First-principles data

reduced-density amorphous InGaZnO₄ (ρ = 4.75 g cm⁻³), Zn atom (bonded to 4 O at 1.91 to 2.09 Å), quenched, defect-free, sample ID 7 by r2SCAN with semicore states (remark: such values missed their lab check; a learned potential made the glass; the sign means little, as η is near 1) -> ⁶⁷Zn quadrupole coupling constant (C_Q) 24.9 MHz